First-principles data

In2PBr in Pmn21, sheet, 2 layers
functional: HSE06@PBE
E_vac − E_CBM: 5.2 eV